Crystal & Space group & Method & Plasma frequency [eV] & Rms Fermi velocity [×10⁵ m/s] & Resistivity times mean free path [×10⁻¹⁶ Ω m²] & Lowest plasma frequency [eV] & Highest plasma frequency [eV] & Resistivity times mean free path along best axis [×10⁻¹⁶ Ω m²] \\
\hline
Ga5Au3Sr2 & Ibam, orthorhombic & r2SCAN & 4.30 & 6.18 & 17.6 & 4.09 & 4.53 & 15.0 \\
HfSc3GeSi7 & Pmm2, orthorhombic & r2SCAN & 4.49 & 6.68 & 17.4 & 2.48 & 5.35 & 12.4 \\